Simulation summary

Formula, System, Theory, Shortest distance from the molecule's O to the surface's W [angstrom], Shortest distance from the molecule's H to the surface's F [angstrom], Shortest distance from the molecule's H to the surface's O [angstrom], Bader charge of the adsorbate [e]
bare W(110) surface, "H2O adsorbed on a full inhibitor layer of hexafluoroacetylacetone (enol) (bound by Hhfac → C5HO2F6* + ½ H2; 2.0 per nm²), slab cell with a surface area of 1.48 nm²", r2SCAN+rVV10, 2.24, 1.98, 2.00, 0.06